orthorhombic K2PdS2 (100) (Pbam, #55), 13.6-Å-thick slab by HISS -> ionization energy 4.7 eV
orthorhombic BeGeN2 (010) (Pna21, #33), 8.9-Å-thick slab by HISS+SOC -> ionization energy 7.3 eV
rhombohedral MgSn2As2 (11-20) (R-3m, #166), 6.1-Å-thick slab by r²SCAN -> ionization energy 4.4 eV
tetragonal ordered TlBr0.8I0.2 (110) (I4/mmm, #139), 13.3-Å-thick slab by BEEF-vdW -> ionization energy 5.3 eV
trigonal ordered Cs0.5K0.5CdSb (11-20) (P-3m1, #164), 7.2-Å-thick slab by r²SCAN -> ionization energy 3.8 eV
CsTaSBr4 (C2), (100) surface, 16.9 Å film by HSE -> ionization energy 7.3 eV
monoclinic ordered Cd0.2Zn0.8S0.4Te0.6 (010) (Cm, #8), 8.3-Å-thick slab by GGA-PBEsol -> ionization energy 5.5 eV
Sc3AuO6 (P-1), (100) surface, 12.7 Å film by HSE -> ionization energy 6.6 eV
Ga2Al3PAs4 (Imm2), (100) surface, 8.0 Å film by r²SCAN -> ionization energy 5.5 eV
tetragonal RbClF (001) (I4/mmm, #139), 9.2-Å-thick slab by r²SCAN -> ionization energy 6.3 eV
MgNiO3 (R-3), (0001) surface, 13.5 Å film by TASK -> ionization energy 6.7 eV
Na5BrI4 (I4/mmm), (001) surface, 15.8 Å film by HSE -> ionization energy 6.7 eV
monoclinic Ba3Sc2Bi4 (010) (C2/m, #12), 9.9-Å-thick slab by GGA-PBEsol -> ionization energy 3.5 eV
monoclinic ordered Hf0.6Zr0.2Ti0.2Se2 (Cm, #8), 2D sheet, 1-layer slab by DFT-LDA -> ionization energy 5.6 eV
tetragonal Pb3SnSe4 (100) (I4/mmm, #139), 9.1-Å-thick slab by HISS -> ionization energy 4.5 eV
hexagonal Rb2NaAs (10-10) (P63/mmc, #194), 9.3-Å-thick slab by GGA-PBEsol -> ionization energy 2.3 eV
orthorhombic Li4CuNCl2 (010) (Immm, #71), 14.7-Å-thick slab by DFT-LDA (remark: doubtful: the smearing may have much effect on the result) -> ionization energy 1.6 eV
tetragonal BeCu2I4 (101) (I-42m, #121), 5.3-Å-thick slab by HSE -> ionization energy 6.3 eV
monoclinic Rb2Si2Se5 (100) (C2/c, #15), 7.9-Å-thick slab by GGA-PBEsol -> ionization energy 5.1 eV
triclinic magnesium titanate (100) (P-1, #2), 10.0-Å-thick slab by GGA-PBEsol -> ionization energy 5.6 eV
monoclinic ZrTeS4 (P2/m, #10), 2D sheet, 2-layer-thick film by r2SCAN+rVV10 -> ionization energy 6.2 eV
orthorhombic CaSn2S5 (Pmmn, #59), 2D sheet, 2-layer-thick film by rVV10 -> ionization energy 6.4 eV
trigonal ordered Sr0.5Ca0.5CuP (11-20) (P-3m1, #164), 4.0-Å-thick slab by r2SCAN+rVV10 -> ionization energy 3.5 eV
BaMgF4 (Cmcm), (010) surface, 21.6 Å film by r²SCAN -> ionization energy 8.7 eV